trigonal TiNbC in P-3m1, P-3m1 atomic arrangement with 12% mixed pairs | SOGGA11 | atomic volume: 14 A^3/atom